Compound, Method, ΔEf referenced to the same atom in the Si crystal [eV], Migration barrier height ΔEm [eV]
"Si hopping along O-Si⁴⁺-O at a Si(111)/SiO2 interface, model A (around 12: Si-O-Si 133° and 130°)", "HSE06 (CP2K, on relaxed structures)", 4.72, 0.0888